compound, symmetry, case, theory, ML-potential diffusion barrier for interstitial copper along the most favourable path [eV]
Co3(PO4)2, Cmce, "ion: Cu, by: interstitial, directions: 1", a learned potential (on structures that it relaxed and DFT didn't), 1.64